tetragonal CuBiPbO<sub>2</sub>Se in P4/nmm, no. 129, orbitals: Bi Cu O Pb Se by r2SCAN+rVV10 => Pb p contribution to the monolayer conduction band minimum 0.00 %, proportion of selenium s states at the bottom of the conduction band of a free-standing single layer 9 %, Se p contribution to the monolayer conduction band minimum 3 %